Computed values

Crystal & Symmetry & Case & Method & Electron affinity χ [eV] \\
\hline
Cd2SnGeAs4 & I-42m & (100) surface, 11.8 Å film & r²SCAN+D3(BJ)-ATM & 4.67 \\
Cd2ZnS2Te & Imm2 & (010) surface, 8.4 Å film & r2SCAN & 4.01 \\
(11-20) Cd3 S3 Te1 Zn1 surface & P3m1, no. 156 & 6.2 Å slab & HISS & 3.44 \\
scandium aluminum nitride (ScAl5N6) & P31m, no. 157 & (10-10) facet, 9.6 Å slab & HSE06 & 2.49 \\